Ag2SiSe3 (space group P2_1/c, No. 14) (under uniaxial strain of -1.2% in the [010] direction) was studied in DFT (PBEsol), where its frequency of the lowest Γ-point optical mode (negative values denote imaginary frequencies) equals 28.53 cm-1. Within HSE06 hybrid DFT, B11 TiAu (space group P4/nmm, No. 129) (under uniaxial strain of +0.8% in the [001] direction) (remark: without LO-TO splitting) is found to have a highest phonon wavenumber at q = 0 (without LO–TO splitting) of 306 cm-1. YScCu2Ga2 (space group P-3m1, No. 164) was studied in SevenNet-0 (machine-learned potential), where its single-crystal elastic constant C44 equals 24.86 GPa, its Voigt-Reuss-Hill Poisson ratio ν_VRH equals 0.345, its isotropic aggregate VP equals 4.370 km/s, its isotropic aggregate VS equals 2.128 km/s and its θD from the mean sound velocity equals 272.4 K. Within HSE12s, Al4NPAs2 (space group P-42m) is found to have a θD from the mean sound velocity of 520.4 K. Within r²SCAN+rVV10, Mn2CoAl (space group F-43m) (remark: doubtful: the run may have ended in a false, metastable or unconverged electronic or spin state) is found to have a magnetization M of 2.00 μB per atom. In the lab, it shows a saturation moment per atom of 0.5 μB (inverse Heusler). Within r2SCAN meta-GGA, TiV2Mo (space group Fm-3m, No. 225) (fixed TiNb2Mo cell) (remark: doubtful) is found to have a magnetization M of 0.94 μB per atom. Cu2SnSiO6 (space group Pmm2, No. 25) was studied in r2SCAN meta-GGA (remark: not the ground state; doubtful: it relaxed to a cell whose proportions differ from the given one's by over 8%; without LO-TO splitting), where its highest phonon wavenumber at q = 0 (without LO–TO splitting) equals 960 cm-1. Ca3PdAg2 (space group P4/mmm, No. 123) was studied in PET-MAD-S 1.6 (machine-learned potential), where its formation energy equals -0.42 eV atom⁻¹.